Crystal & Space group & Method & Remark & Highest zone-center phonon frequency [cm⁻¹] \\
\hline
SnGe & F-43m & SevenNet-0 (machine-learned potential) & without LO-TO splitting & 186 \\